Ir₅Pt₃Si₈ in Cm (constrained to the Pt₃Ni₅Si₈ lattice) was studied in PBE, where its average nearest-neighbor distance equals 2.363 Å and its mean radius of the first coordination shell around the iridium site equals 2.550 Å.
In₂AuCuAg₄ in Pmm2 (constrained to the Ag₄CuNiIn₂ lattice) was studied in PBE, where its average nearest-neighbor distance equals 2.809 Å and its average distance from the Au site to its 12 nearest neighbors equals 2.909 Å.
Pt3Al7 in Im-3m (-3% biaxial strain in the (110) plane, other dimensions held) was studied in LDA, where its average nearest-neighbor distance equals 2.477 Å, its minimum distance from Pt to its nearest neighbors equals 2.464 Å and its longest Pt–X distance (X = first-shell neighbor) equals 2.722 Å.
Within PBEsol, Cr₂O₃ in R3̄c (uniaxially strained by -2.25% along [0001], zero transverse strain) is found to have an average nearest-neighbor distance of 1.924 Å, a minimum distance from Cr to its nearest neighbors of 1.924 Å and a longest Cr–X distance (X = first-shell neighbor) of 1.987 Å.